Task: estimate the r²SCAN+SOC result for K incorporated on the Ti sublattice in gamma-titanium monoaluminide [P4/mmm] (1/16 substitution).
Answer: density of states within about 0.4 eV of the Fermi level 0.816 states/eV per atom

Q: What does r²SCAN give for Cu2Ni2Co3Ru [P-1]?
A: The net moment is 1.06 μB/atom.

Q: What does HSE03 give for the (100) surface of Ba2AgSbO6 [I4/m] (8.4 Å film) (remark: doubtful: it includes the strain energy of another functional's geometry)?
A: The surface energy is 0.95 J/m2.

Task: estimate the rVV10 result for a neutral B interstitial in NbCr2Se6 [C2/m] (27-atom cell, from the pure elements).
Answer: defect formation energy 1.37 eV

Task: estimate the BEEF-vdW result for a neutral Ge antisite on the Al site in AlCo2Ge [Fm-3m] (32-atom host supercell, chemical potentials taken from the elemental phases) (remark: doubtful: it includes the strain energy of another functional's geometry).
Answer: defect formation energy 1.44 eV

Task: estimate the PBEsol result for the Zn2ZrMg(110) surface [Fm-3m] (film thickness 16.1 Å).
Answer: work function 4.32 eV

Task: estimate the r²SCAN+rVV10 result for a neutral Cd self-interstitial in Cd2MgSe3 [Cm] (24-atom host supercell, chemical potentials taken from the elemental phases).
Answer: defect formation energy 2.82 eV

Q: What does rev-vdW-DF2 give for a neutral K vacancy in TaLi6KO6 [R-3m] (56-atom host supercell, chemical potentials taken from the elemental phases) (remark: doubtful: it includes the strain energy of another functional's geometry)?
A: The defect formation energy is 3.26 eV.

Q: What does rVV10 give for a neutral S vacancy (site 6 of 8) in V2WMoS8 [P3m1] (36-atom cell, from the pure elements)?
A: The defect formation energy is 3.20 eV.

Task: estimate the rVV10 result for a sheet of Bi2S2Se [R-3m] (1 layer).
Answer: ionization energy 6.57 eV

Task: estimate the r²SCAN result for the Pd8Si2S(110) surface [C2/m] (film thickness 3.8 Å).
Answer: mean distance to the nearest neighbour 2.319 Å, distance between the film's outermost nuclei 3.146 Å and shortest distance between two atoms 2.276 Å

Q: What does r²SCAN give for HfAg2Rb2Te4 [C222]?
A: The energy of formation is -0.90 eV/atom.

Task: estimate the r²SCAN result for a neutral W vacancy (site 1 of 3) in W6NbTa [P4/mmm] (32-atom host supercell, chemical potentials taken from the elemental phases).
Answer: defect formation energy 5.66 eV

Task: estimate the PBEsol result for the Au3TiMg2(101) surface [P4/mmm] (film thickness 9.1 Å).
Answer: surface energy 1.40 J/m2

Task: estimate the HSE06 result for a neutral Ti vacancy in Nb2AlTiC4 [P-1] (32-atom host supercell).
Answer: density of states within about 0.4 eV of the Fermi level 0.186 states/eV per atom

Q: What does PBEsol give for a neutral Rb vacancy (site 2 of 3) in Rb3BiF6 [R3] (30-atom cell, from the pure elements)?
A: The defect formation energy is 4.64 eV.